Simulation summary

With LDA on r²SCAN+rVV10 geometries, we obtain for a 180° wall with an (010) wall plane in the polar o-phase (Pca2_1) of HfO2 (with the tetragonal pattern kept and the polar layers shifted by half a cell, at +1% biaxial strain across the polar axis) (remark: not checked against measurements) a wall energy of 389.7 mJ/m² and a barrier for the whole wall to move one step (with oxygen staying in its cation tetrahedron) of 69.0 mJ/m².
With hybrid DFT (HSE06), we obtain for a Si atom (bonded to 4 O at 1.61 to 1.63 Å; 5.4 Å into the amorphous SiO2 from the interface) in a stack of 4H-SiC(11-20)/SiO2 interface structure (remark: one small model of the interface) an intrinsic-atomic-orbital (IAO) charge of Si (ground state) of 1.85 e.